{"compound": "InCr2LiF8", "space_group": "#97", "system": "(001)-plane biaxial strain: +2.4%", "method": "LDA+U", "maximum local spin moment [Bohr magnetons]": 3.779}
{"compound": "V6NiMn2O18", "space_group": "#2", "method": "PBE+U", "maximum local spin moment [Bohr magnetons]": 4.540}
{"compound": "PbEuS2", "space_group": "#166", "system": "biaxially strained by -4.5% in the (0001) plane, cell otherwise fixed", "method": "r²SCAN", "maximum local spin moment [Bohr magnetons]": 6.514}
{"compound": "FeLa2BiO6", "space_group": "R-3", "system": "-1.6% uniaxial strain along [1-100]", "method": "r²SCAN", "maximum local spin moment [Bohr magnetons]": 4.089, "energy difference ΔE with respect to the unstrained lattice [meV per atom]": 1.761, "uniaxial normal stress (compression negative) [GPa]": -2.212}